Crystal  System  Functional  Remark  Result
Si (001) (2×1 phase, H-capped elsewhere)  band of the Si-H stretch of SiH bonded to Cl and two Si (one mode per cell) at the reacting site before the step Cl* + H* → HCl(g) (with both atoms from the first of two neighbouring top atoms that aren't dimerised (SiH-Cl and SiH-H); each site atom also has an outer H), lateral cell size 2.4 nm²  DFT-PBEsol  not checked against measurements  infrared intensity per cell for polarization perpendicular to the surface 0.1 km/mol
a-SiO$_{2}$ surface at a coverage of 4.1 OH/nm²  band of the antisymmetric Si-O stretch of O bonded to two Si (one mode per cell) at the reacting site after the step O-H* + SiMe3Cl → O-SiMe2Cl* + CH4, lateral cell size 1.5 nm²  DFT-PBEsol  not checked against measurements; one small patch, and a learned potential made the glass; the product may have lower forms; rough, from few k-points  in-plane infrared intensity I$_{x}$ + I$_{y}$ per cell 310 km/mol